First-principles data

[hybrid DFT (HSE06)] Si vacancy near the interface of SiO2 on 4H-SiC(11-20), 4-fold C-coordinated site in 4H-SiC, 6.8 Å away from interface 2 (remark: one site in one model; the defect moves or rebonds away from this site; this method missed its lab check; includes rebonding): vertical level above valence band of 4H-SiC (charge 0 to -1) = 2.96 eV, relaxation energy after the vertical transition (charge 0 to -1) = 0.86 eV, vertical level above valence band of 4H-SiC (charge -1 to 0) = 1.04 eV, relaxation energy after the vertical transition (charge -1 to 0) = 1.06 eV, mass-weighted displacement ΔQ between the charge states (0/-1) = 9.7 amu^½ Å